First-principles data

According to DFT (LDA), HoFe2Ge2 in I4/mmm (compare: elements) (remark: 4f moments left out) has a maximum local magnetic moment (LDA) of 0.00 μ_B.